rVV10 gives C$_{14}$H$_{14}$N$_4$O$_6$ (P$\bar{1}$, no. 2) a lowest zone-centre optic mode frequency (negative when imaginary) of 44.79 cm^-1. r2SCAN gives Mn$_2$WB$_4$ (Immm, no. 71) (biaxially strained by +4.5% in the (010) plane) (remark: doubtful) an average volume per atom of 9.1 Å³/atom. PBEsol+D3 gives Sr$_2$GeO$_2$S$_2$ (C2/m, no. 12) a ΔH$_f$ of -2.11 eV atom⁻¹. MACE-MPA-0 (machine-learned potential) predicts that Be$_3$Mg$_2$Se$_4$Te (Imm2, no. 44) (remark: without LO-TO splitting) has a highest optical phonon frequency at Γ of 531 cm^-1. PBEsol+DMFT predicts that MnLiN (Pmn2$_1$, no. 31) (lattice fixed to that of LiFeN) has a highest long-lived on-site d-electron moment in the paramagnetic (PM) phase of 1.172 μB, a maximum short-time (τ = 0) d-shell moment of 2.291 μB and a mass enhancement m*/m of 2.968. vdW-DF3-opt2 predicts that SnScBaF (P4/nmm, no. 129) has a ΔH$_f$ of -1.86 eV atom⁻¹. BEEF-vdW gives Ti$_5$ScN$_6$ (C2/m, no. 12) (4 GPa) a calculated bandgap energy of 0.00 eV. revTPSS gives NiCuCoTi (F$\bar{4}$3m, no. 216) a calculated bandgap energy of 0.00 eV. HSE06 gives rocksaline WMgN$_2$ (biaxially strained by +2% in the (0001) plane) an ε$_⊥$ (normal to the (0001) plane) of -0.629 %. PBEsol gives Al$_2$YLaO$_6$ (Imm2, no. 44) (under uniaxial strain of +1.6% in the [100] direction) an average volume per atom of 10.6 Å³/atom. r2SCAN predicts that CuLaSb$_2$O$_7$Cl (P4/mmm, no. 123) (3 GPa) has a spin polarisation of the electronic states near the Fermi level of -63.46 % and a largest local spin magnetic moment μ$_{spin}$ of 0.693 μB. LDA predicts that B1 indium(III) nitride has a ΔH$_f$ of -0.03 eV atom⁻¹. When InN (P63mc) is measured, the formation enthalpy is -4.8 kcal/mol, or -0.104 eV/atom (298 K). PBEsol gives Ir$_2$MnV (P4/mmm, no. 123) (remark: doubtful) a N(E) within ~0.2 eV of E$_F$ of 0.794 states/eV per atom, a Fermi velocity averaged over the Fermi surface of 4.303 10⁵ m/s, a spin polarisation of the electronic states near the Fermi level of -34.72 %, a G$_{Hill}$ of 172.4 GPa, a modulus of elasticity (Hill average) of 431.7 GPa and an elastic modulus C$_{11}$ of 442.0 GPa. SevenNet-l3i5 (machine-learned potential) gives Mo$_2$MnMgO$_8$ (P2, no. 3) (biaxially strained by +0.5% in the (010) plane) a strain energy of 0.374 meV/atom and a mean in-plane stress σ$_∥$ (positive = tensile) of 1.032 GPa. LDA predicts that VTeS (P2/m, no. 10) (magnetic ordering: ferromagnetic) has a net magnetization of 0.12 μB per atom. PBEsol gives Sn8S4SeTe3 (C2/m) a calculated bandgap energy of 0.00 eV. PBEsol gives Hf2IrRhFe2Ga2 (P-4m2) a ΔH$_f$ of -0.61 eV atom⁻¹. HSE06+D3(BJ) predicts that YBrClI (P-1) (-0.5% uniaxial strain along [010]) has a calculated bandgap energy of 3.54 eV. MS0 predicts that Pd$_3$RuGe$_2$Si$_2$ (P4mm, no. 99) has a calculated bandgap energy of 0.00 eV. PBEsol predicts that MgCr$_2$VB$_4$ (Pmmm, no. 47) (remark: without LO-TO splitting) has a highest optical phonon frequency at Γ of 883 cm^-1. LDA predicts that ordered Zn$_{0.2}$Hg$_{0.8}$Se$_{0.4}$Te$_{0.6}$ (I$\bar{4}$m2, no. 119) has an average volume per atom of 29.4 Å³/atom. PET-OMat-S (machine-learned potential) gives FeRbCs$_2$F$_6$ (I4/m, no. 87) an average volume per atom of 20.6 Å³/atom. HSE06+BSE predicts that beta-cristobalite SiO2 (I-42d) (+1.2% biaxial strain in the (100) plane) has a ground-state direct-exciton binding energy of 1.341 eV and a refractive index at 589 nm including excitonic effects of 1.512. When unstrained SiO2 (tridymite) is measured, the refractive index is 1.47 (at 589 nm). When unstrained SiO2 (α-quartz, P3121) is measured, the exciton binding energy is 0.6 eV (single crystal, approximate, absorption edge minus first exciton peak). HSE06 gives In3Al2P3As2 (Cm) a calculated smallest direct gap of 1.832 eV and a 50th-percentile optical transition energy of 4.896 eV.